DFT results

Compound & Symmetry & Functional & Refractive index along c* at a wavelength of 589 nm & Refractive index n along [100] at λ = 589 nm & Refractive index n along [010] at λ = 589 nm \\
\hline
Na2Al2ZrS6 & C2/m & r2SCAN shifted to the HSE06 gap & 2.31 & 2.61 & 2.62 \\